DFT results

Calculations on a Si dangling bond (backed by two Si and one Ge, a centre of the Pb family) near the interface of SiO2 layer on Si0.75Ge0.25(001) strained to match silicon in-plane (0.9 Å into the Si0.75Ge0.25 from interface 1, total charge 0, reaction: Si-H + NH3 → Si-NH2 + H2) with RPBE (remark: one path at one site in one model; not checked against measurements) yield an initial-state energy relative to the isolated neutral passivated site and gas-phase NH3 of 0.67 eV, an E(TS) w.r.t. isolated passivated site (q = 0) + gas-phase NH3 of 1.96 eV and an EFS relative to isolated neutral passivated site + NH3(g) of 0.82 eV.

With RPBE, we obtain for a Si3≡Si• dangling bond near the Al2O3/Si(001) interface (0.9 Å into the Si from interface 1, the upper (001) face of Si against Al2O3, total charge 0, reaction: Si-H + NH3 → Si-NH2 + H2) (remark: one path at one site in one model; an end point may not be fully relaxed; the path dips below its start; not checked against measurements) an initial-state energy relative to the isolated neutral passivated site and gas-phase NH3 of 1.54 eV.